First-principles data

Crystal  System  Theory  Bond distance of the new Ge-F bond in the final state [angstrom]
Ge(100)-2×1:H, with a single H on every dimer atom  reaction Ge-H* + MoF6 → Ge-F* + MoHF5, supercell area of 1.28 nm²  r²SCAN+rVV10  1.76